Computed values

Compound; Space group; System; Method; Result
orthorhombic K3H2F (100) surface; Immm, orthorhombic; 7.7-Å-thick slab; HSE06; "separation of the film's two opposite outermost atomic planes 5.791 Å; closest atom–atom distance 2.524 Å"
Ba2Zn2SiSn; P-6m2; (11-20) surface, 4.5 Å film; r2SCAN; electron affinity 2.38 eV
monoclinic InGa3Al4As8; C2, monoclinic; neutral Ga_Al center (site 3 of 3), 32 atoms per supercell, pure elements as reference; r2SCAN; energy of formation 0.36 eV
hexagonal niobium (Nb); P6_3/mmc, hexagonal; -; vdW-DF3-opt1; density of states within about 0.4 eV of the Fermi energy 0.878 states/eV per atom
tetragonal HfIn2; P4/mmm, tetragonal; Sn_In center, sublattice concentration 1/16; r2SCAN; density of states within about 0.4 eV of the Fermi energy 0.636 states/eV per atom
monoclinic La3NTeSe (010) surface; P2_1/m, monoclinic; 8.4-Å-thick slab; PBEsol; specific surface energy 0.90 J m⁻²
monoclinic KInGe2O6 (001) surface; C2/c, monoclinic; 5.4-Å-thick slab; r2SCAN; "mean NN distance 1.858 Å; separation of the film's two opposite outermost atomic planes 5.424 Å; closest atom–atom distance 1.671 Å"
monoclinic HfTiMoSi6; P2, monoclinic; Ag_Ti center, sublattice concentration 1/4; r2SCAN; substitutional energy 4.06 eV